Simulation summary

Q: What does r2SCAN+U give for Sr3LaBiCu2HgO10 (P1)?
A: The magnitude of CQ(Bi) is 441 MHz and the highest NQR transition frequency for Bi is 71.5 MHz.

Task: estimate the DFT-r2SCAN result for Hf2ZnSb3 (P-4m2).
Answer: magnitude of CQ(Zn) 3.04 MHz and highest NQR transition frequency for Zn 0.911 MHz

Q: What does DFT-r2SCAN give for CrMnFeGa (No. 119)?
A: The magnitude of CQ(Ga) is 7.31 MHz and the highest NQR transition frequency for Ga is 3.66 MHz.

Q: What does r2SCAN+rVV10 give for C12H4B2Br2Cl4 (C2/c)?
A: The magnitude of CQ(Br) is 292 MHz and the highest NQR transition frequency for Br is 155 MHz.

Task: estimate the DFT-r2SCAN result for Ca2MgIrO6 (C2/m).
Answer: magnitude of CQ(Mg) 1.72 MHz and highest NQR transition frequency for Mg 0.476 MHz

Task: estimate the r2SCAN+rVV10 result for ordered Cs0.5Rb0.5AsS2 (No. 5).
Answer: magnitude of CQ(Rb) 11.0 MHz and highest NQR transition frequency for Rb 6.05 MHz

Q: What does DFT-r2SCAN give for ordered Hf0.5Ti0.5Au3 (No. 25)?
A: The magnitude of CQ(Ti) is 7.20 MHz and the highest NQR transition frequency for Ti is 1.53 MHz.

Q: What does DFT-r2SCAN give for Li2AcInS4 (No. 121)?
A: The magnitude of CQ(S) is 12.6 MHz and the highest NQR transition frequency for S is 6.49 MHz.